[LAK on r2SCAN geometries] low-density amorphous InGaZnO4 (4.75 g/cm³), O atom (neighbours Ga at 1.83 Å (which has 3 O), In at 2.13 Å (5 O), In at 2.15 Å (6 O); 2.91 Å from the defect) at an O vacancy (charge +1; the missing O was bonded to 2 Ga and 1 Zn; nearest metals Ga at 1.7 Å, Ga at 1.9 Å, Zn at 2.3 Å, Ga at 3.6 Å and In at 3.8 Å) (remark: a learned potential made the glass; this form is never the stable one in HSE06): s-like net spin within the atom's PAW radius = 0.004 electrons, α minus β p-electron population in the atom's PAW sphere = 0.062 electrons